Calculated properties

NiAu3 (P4/mmm)
functional: r2SCAN
lattice parameter a: 2.921 angstrom
unit-cell parameter c: 7.375 angstrom
volumetric mass density: 17.15 g/cm^3
mean nearest-neighbour distance: 2.701 angstrom
minimum distance from Au to any other atom: 2.630 angstrom

trigonal Mg₂NiO₃ (#164)
functional: HSE06
lattice parameter a: 2.972 angstrom
unit-cell parameter c: 7.221 angstrom
volumetric mass density: 4.669 g/cm^3
mean nearest-neighbour distance: 2.091 angstrom
mean Ni–neighbor distance (6 nearest neighbors): 2.099 angstrom

Ta2ZnAl (Amm2), +1% biaxial strain in the (001) plane
functional: r2SCAN
lattice parameter a: 4.153 angstrom
lattice parameter b: 3.010 angstrom
unit-cell parameter c: 10.50 angstrom
volumetric mass density: 11.49 g/cm^3
mean nearest-neighbour distance: 2.623 angstrom
shortest bond length from Ta to its first coordination sphere: 2.735 angstrom

monoclinic SnFBr (#11)
functional: rVV10
lattice parameter a: 6.133 angstrom
lattice parameter b: 4.434 angstrom
unit-cell parameter c: 6.336 angstrom
volumetric mass density: 4.620 g/cm^3
mean nearest-neighbour distance: 2.469 angstrom
mean Sn–neighbor distance (3 nearest neighbors): 2.364 angstrom